PW91 gives a tin-on-aluminum substitution (Sn_Al) in ordered In₀.₅Al₀.₅N in No. 156 (+1.6% biaxial strain in the (0001) plane (indexed on the ordered cell), 1 in 9) (remark: doubtful: it includes the strain energy of another functional's geometry) an energy of substitution of 3.72 eV.
r²SCAN+rVV10 gives GeSb₂STe₃ in No. 160 a harmonic average of the effective mass of holes over crystal directions of 0.110 m₀.
DFT-PBE gives the (100) alpha-WP₂ surface (t_film = 7.4 Å) a mean nearest-neighbor separation of 2.434 Å, a height difference between the highest and lowest nuclei in the film of 5.802 Å and a minimum distance between any two atoms of 2.286 Å.
PET-MAD-S 1.6+D3(BJ) (machine-learned potential) predicts that ordered InTe₀.₅Se₀.₅ in No. 156 has a cell volume per atom of 32.2 Å^3/atom.